Computed values

| Compound | System | Functional | Remark | Defect formation energy [eV] |
|---|---|---|---|---|
| YFBr2 | neutral Br vacancy defect in a sheet, supercell size: 36 atoms, reference: pure elements | BEEF-vdW | doubtful: it includes the strain energy of another functional's geometry | 4.08 |